DFT results

With hybrid DFT (HSE06), we obtain for interstitial H near the interface of SiO2 on relaxed Si0.25Ge0.75(001) (distance to interface 2 = 5.7 Å, in a-SiO2, CN(O) = 1 at q = +1, CN(Si) = 1 at q = -1) (remark: one site in one model; one charge is only metastable; this method missed its lab check) a thermodynamic charge-state transition energy (+1/0) from the valence band top of Si0.25Ge0.75 of 0.84 eV, a conduction band minimum of Si0.25Ge0.75 minus the (+1/0) charge transition level of -0.01 eV, a defect level (+1/0) above E_V of a-SiO2 of 5.22 eV and a depth of the (+1/0) defect level below the conduction band edge of amorphous SiO2 of 2.25 eV.